r2SCAN+rVV10 run on amorphous Ga₀.₄₅Sn₀.₃₅Zn₀.₂O₁.₅₇ (remark: a learned potential made the glass; this method failed its lab check; its conductivities tend to be low) finished: Allen-Feldman thermal conductivity at 300 K = 0.889 W/(m K), thermal diffusivity at 300 K = 0.338 mm²/s
r2SCAN+rVV10 run on amorphous B51C49 at 1.772 g/cm³ (remark: a learned potential made the glass; this method failed its lab check; its conductivities tend to be low) finished: Allen-Feldman thermal conductivity at 300 K = 1.39 W/(m K), thermal diffusivity at 300 K = 0.777 mm²/s
r2SCAN+rVV10 run on amorphous Hf₀.₅₈Al₀.₂₅Ta₀.₁₇O₁.₉₆ (remark: a learned potential made the glass; this method failed its lab check; its conductivities tend to be low) finished: Allen-Feldman thermal conductivity at 300 K = 0.816 W/(m K), thermal diffusivity at 300 K = 0.325 mm²/s
r2SCAN+rVV10 run on amorphous Zn54Ge30W16 oxide (remark: a learned potential made the glass; this method failed its lab check; its conductivities tend to be low) finished: Allen-Feldman thermal conductivity at 300 K = 0.608 W/(m K), thermal diffusivity at 300 K = 0.256 mm²/s
r2SCAN+rVV10 run on amorphous zirconium aluminum hafnium oxynitride (Zr₀.₄₈Al₀.₃₁Hf₀.₂₁O₁.₁₄₄N₀.₄₆₇) (remark: a learned potential made the glass; this method failed its lab check; its conductivities tend to be low) finished: Allen-Feldman thermal conductivity at 300 K = 0.950 W/(m K), thermal diffusivity at 300 K = 0.384 mm²/s
r2SCAN+rVV10 run on amorphous AlYOx (Al:Y = 85:15) (remark: a learned potential made the glass; this method failed its lab check; its conductivities tend to be low) finished: Allen-Feldman thermal conductivity at 300 K = 1.29 W/(m K), thermal diffusivity at 300 K = 0.530 mm²/s
r2SCAN+rVV10 run on amorphous B70P30 oxide (remark: a learned potential made the glass; this method failed its lab check; its conductivities tend to be low) finished: Allen-Feldman thermal conductivity at 300 K = 0.743 W/(m K), thermal diffusivity at 300 K = 0.412 mm²/s
r2SCAN+rVV10 run on amorphous Hf₀.₃₈Zr₀.₂₉La₀.₂₁Al₀.₁₂O₁.₈₄ (remark: a learned potential made the glass; this method failed its lab check; its conductivities tend to be low) finished: Allen-Feldman thermal conductivity at 300 K = 0.814 W/(m K), thermal diffusivity at 300 K = 0.341 mm²/s
r2SCAN+rVV10 run on amorphous Zn₀.₄Sn₀.₃₁Al₀.₁₉Ga₀.₁O₁.₄₅ (remark: a learned potential made the glass; this method failed its lab check; its conductivities tend to be low) finished: Allen-Feldman thermal conductivity at 300 K = 0.813 W/(m K), thermal diffusivity at 300 K = 0.315 mm²/s
r2SCAN+rVV10 run on amorphous Se₀.₆₁S₀.₃₄Sb₀.₀₅ (remark: a learned potential made the glass; this method failed its lab check; its conductivities tend to be low) finished: Allen-Feldman thermal conductivity at 300 K = 0.130 W/(m K), thermal diffusivity at 300 K = 0.100 mm²/s
r2SCAN+rVV10 run on amorphous aluminum lanthanum oxynitride (Al₀.₅₄La₀.₄₆O₁.₂₀₆N₀.₁₉₆) (remark: a learned potential made the glass; this method failed its lab check; its conductivities tend to be low) finished: Allen-Feldman thermal conductivity at 300 K = 0.776 W/(m K), thermal diffusivity at 300 K = 0.365 mm²/s
r2SCAN+rVV10 run on amorphous Zr₀.₆₃Al₀.₂₂Si₀.₀₈Hf₀.₀₇O₁.₈₉ (remark: a learned potential made the glass; this method failed its lab check; its conductivities tend to be low) finished: Allen-Feldman thermal conductivity at 300 K = 0.996 W/(m K), thermal diffusivity at 300 K = 0.404 mm²/s
r2SCAN+rVV10 run on amorphous Se₀.₆₆Sb₀.₃₄ (remark: a learned potential made the glass; this method failed its lab check; its conductivities tend to be low) finished: Allen-Feldman thermal conductivity at 300 K = 0.169 W/(m K), thermal diffusivity at 300 K = 0.127 mm²/s
r2SCAN+rVV10 run on amorphous Hf51Sc49 oxide (remark: a learned potential made the glass; this method failed its lab check; its conductivities tend to be low) finished: Allen-Feldman thermal conductivity at 300 K = 0.930 W/(m K), thermal diffusivity at 300 K = 0.359 mm²/s
r2SCAN+rVV10 run on amorphous Sn₀.₅₆Si₀.₂Mg₀.₁₉Ga₀.₀₅O₁.₇₈ (remark: a learned potential made the glass; this method failed its lab check; its conductivities tend to be low) finished: Allen-Feldman thermal conductivity at 300 K = 0.771 W/(m K), thermal diffusivity at 300 K = 0.324 mm²/s
r2SCAN+rVV10 run on amorphous Hf₀.₄₂Ti₀.₃₅La₀.₁₈Si₀.₀₅O₁.₉₁ (remark: a learned potential made the glass; this method failed its lab check; its conductivities tend to be low) finished: Allen-Feldman thermal conductivity at 300 K = 0.799 W/(m K), thermal diffusivity at 300 K = 0.327 mm²/s